Simulation summary

formula; symmetry; case; functional; remark; result
VRuPtAu; Pmmm; -3% biaxial strain in the (100) plane; DFT-r2SCAN; doubtful; "longest distance from V to its first shell of neighbours 2.783 Å; strain normal to the (100) plane 3.460 %"
indium vanadate-III; -; -1.6% uniaxial strain along [100]; DFT-r2SCAN; -; "longest distance from V to its first shell of neighbours 1.767 Å; mean transverse strain 0.712 %"
VClBr3; Pmn21; -; r2SCAN+D3(BJ); -; longest distance from V to its first shell of neighbours 2.282 Å
MgV2O6 (magnesium metavanadate); C2/m; -1.6% biaxial strain in the (010) plane; DFT-HSE06; -; longest distance from V to its first shell of neighbours 2.001 Å
VCrB2; Amm2; at 2.5 GPa; DFT-r2SCAN; -; "longest distance from V to its first shell of neighbours 2.267 Å; change in volume -0.813 %"
TaVNi6; Cmmm; +1% uniaxial strain along [100]; DFT-r2SCAN; -; "longest distance from V to its first shell of neighbours 2.535 Å; mean transverse strain -0.275 %"
V2Rh3; Immm; at 12 GPa; DFT-r2SCAN; -; "longest distance from V to its first shell of neighbours 2.877 Å; change in volume -4.233 %"
TaVGa; Imma; +0.5% biaxial strain in the (100) plane; DFT-r2SCAN; -; "longest distance from V to its first shell of neighbours 2.539 Å; strain normal to the (100) plane -0.433 %"
V5Ru; Cmmm; +1.5% biaxial strain in the (100) plane; DFT-r2SCAN; -; "longest distance from V to its first shell of neighbours 3.054 Å; strain normal to the (100) plane -1.916 %"